First-principles data

According to GGA-PBE, Ta<sub>2</sub>O<sub>5</sub> (space group Cmmm) (uniaxial [010] strain of -2%) has a strain energy E<sub>s</sub> of 4.679 meV/atom and a longitudinal stress in uniaxial tension (+) or compression (−) of -5.385 GPa. According to SevenNet-0 (machine-learned potential), CuAlF<sub>4</sub> (space group R-3m) has an enthalpy of formation of -2.32 eV per atom. At the PET-OMat-S (machine-learned potential) level, TaWCo<sub>6</sub> (space group P4/mmm) (uniaxial [110] strain of -1.2%) shows a strain energy E<sub>s</sub> of 1.926 meV/atom and a longitudinal stress in uniaxial tension (+) or compression (−) of -4.431 GPa. At the r2SCAN meta-GGA level, Na2PbO2 (space group P212121) shows an enthalpy of formation of -1.41 eV per atom. According to r2SCAN meta-GGA, W2Mo5N7 (space group P-6m2) (+2% biaxial strain in the (0001) plane) has a relative change in the (0001) interplanar spacing of -1.193 %. At the r2SCAN meta-GGA level, Sc2AlIn3N6 (space group P2/m) shows a theoretical minimum vertical band gap of 1.668 eV. At the GGA-PBEsol level, L12 ZnPt3 (space group Pm-3m) (on the lattice of MnPt3) shows a mean distance to the closest neighbouring atom of 2.738 Å and a mean distance between the zinc site and the 12 closest atoms of 2.738 Å. In experiments on Fe (Fm-3m), the ordered moment is 0.7 μB (fcc, for Fe, metastable fcc phase). According to r2SCAN meta-GGA, fcc Fe (remark: not the ground state) has a DOS within ~0.2 eV of E<sub>F</sub> of 0.790 states/eV per atom, an avg. Fermi velocity v<sub>F</sub> of 4.500 10⁵ m/s, a near-E<sub>F</sub> spin polarization of -66.85 % and a maximum spin magnetic moment on a single atom of 2.921 μB. According to r2SCAN meta-GGA, half-Heusler YPdSb has a bulk elastic modulus of 96 GPa. According to vdW-DF, Ga<sub>2</sub>NAs (space group P3m1) has an enthalpy of formation of -0.14 eV per atom. At the HSE06@PBE level, BaMg2F6 (space group P-3m1) shows a theoretical minimum vertical band gap of 8.107 eV. According to PBE+D3(BJ), ordered Cd<sub>0.5</sub>Hg<sub>0.5</sub>I<sub>2</sub> (space group P-4m2) ((001) in-plane biaxial strain of -2.25%) has an a-axis lattice constant of 4.301 Å, a unit cell dimension c of 12.85 Å, a mass per unit volume of 5.730 g/cm3, a mean distance to the closest neighbouring atom of 2.819 Å, a shortest bond length from Hg to its first coordination sphere of 2.829 Å and a maximum distance from Hg to its first-shell neighbors of 2.829 Å.